{"formula": "InAlP2", "sg": "Pmn21", "xc": "r2SCAN+D4", "volume [Å³/atom]": 22.7}
{"formula": "CaH4ZnO4", "case": "freestanding sheet, isotropic in-plane strain of +1%", "xc": "DFT (PBE)", "remark": "doubtful", "hole mass (harmonic mean over directions) [m_e]": 1.305}
{"formula": "TiPtNi2Si4", "sg": "Pm", "case": "pressure: 15 GPa", "xc": "DFT (PBE)", "remark": "doubtful: the average over energy may be far from the value at the Fermi level itself, and can even change the other way", "density of states within about 0.2 eV of the Fermi level [states/eV per atom]": 0.508}
{"formula": "Mg3ZnO4", "sg": "Cmmm", "xc": "HSE06+D3(BJ)-ATM", "calculated smallest direct gap [eV]": 5.310}
{"formula": "AgAl3", "sg": "P-6m2", "xc": "DFT (PBEsol)", "remark": "without LO-TO splitting", "highest zone-center phonon frequency [cm-1]": 317}
{"formula": "Ru4IrCu3Al6", "sg": "Amm2", "case": "+1% biaxial strain parallel to (001)", "xc": "r2SCAN meta-GGA", "volume [Å³/atom]": 13.3}
{"formula": "W3MoSe4Te4", "sg": "P3m1", "case": "-3% biaxial strain parallel to (0001)", "xc": "rev-vdW-DF2", "lattice constant a [Å]": 3.316, "lattice constant c [Å]": 27.71, "density [g/cm³]": 9.274, "mean distance to the nearest neighbour [Å]": 2.608, "shortest distance from Se to its first shell of neighbours [Å]": 2.527, "longest distance from Se to its first shell of neighbours [Å]": 2.543}
{"formula": "In2Ga2As3Sb", "sg": "Pm", "xc": "HSE06 hybrid DFT", "remark": "doubtful: the step to a band edge, which was taken from another method's bands, may not hold here", "calculated band gap [eV]": 0.00}